Co on B's site in BN (F-43m) (charge 0, spin 1, about Cs symmetry, nucleus: B with 4 N at 1.55 to 1.58 Å, 2.59 Å from the atom with the most spin, mean of 2 alike) was studied in HSE06 (remark: in a test radical the isotropic part was over 25% off the all-electron value), where its isotropic hyperfine parameter a for ¹¹B equals 1.97 MHz and its b(¹¹B) (A∥ = a + 2b) equals 1.26 MHz.

Within r2SCAN, the (C_i–O_i) defect complex in 4H-SiC (P6_3mc, hexagonal) (4H polytype, charge -1, Cs symmetry, local vibrational mode: the highest of 5 found about its light atoms, mainly a stretch of C-C) is found to have a mode frequency (harmonic) of 1400 cm-1, a harmonic LVM frequency (defect carbon as ¹³C instead of ¹²C) of 1383 cm-1 and a harmonic wavenumber for ¹²C → ¹³C substitution at a site 1.41 Å from the C atom of the defect of 1365 cm-1.

Within PBEsol, LaLuO3 perovskite (0% biaxially strained (110) film, P-1 structure, pseudo-cubic axes a ≤ b, single-domain fixed-strain response at 0 K) (remark: not checked against measurements) is found to have a lowest principal static k-value of 27.1, a second-largest eigenvalue of the total (electronic + ionic) dielectric tensor of 30.6 and a highest principal value of the static permittivity tensor of 38.1.

Zn interstitial in a-Mo2C (starting positions at the largest voids, after relaxation, mean over sites) was studied in RPBE on r²SCAN geometries (remark: the same calculation in r2SCAN missed its lab check; a learned potential made the glass; single hops understate the barrier to diffusion), where its lowest single-hop migration barrier equals 1.28 eV and its E_sol(TS) of the lowest-barrier hop, ref. bulk Zn equals 3.00 eV.

The (Ti_Al–H_i) defect complex in AlN (spin-polarized, total moment 0 μB at charge state +2 and 1 μB at charge state +1, not the lowest-energy structure but a metastable one at charge state +1) was studied in r2SCAN (remark: one charge is never the lowest (negative U); the pair isn't bound at some charges; such values missed their lab check), where its photoluminescence linewidth at 0 K for recombination of a conduction-band electron with the defect in charge state +2 equals 0.57 eV and its PL FWHM (0 K, hole capture, initial charge +1) equals 0.57 eV.

Within r²SCAN+rVV10, one Al atom on a free-standing octahedral (1T) ZrS2 monolayer missing one S atom from the upper face and a nearest S atom from the lower face (transition-state structure for through-plane migration across the sheet) is found to have a minimum Al–S separation of 2.57 Å.

Within r2SCAN, NiAl3 (Pnma, orthorhombic) (cementite-type, c < a < b, relaxed uniaxial tension along [100]) is found to have a [010] lateral strain at a longitudinal tensile strain of 15% of -2.8 %.

Within PBEsol, polar orthorhombic ZrO2 (space group Pca2₁) ((101) film, equibiaxial strain -2%, lowest known unconstrained path from this search for polarization switching in 32 f.u.) (remark: not checked against measurements) is found to have a barrier height for polarization switching of 41.6 meV per formula unit.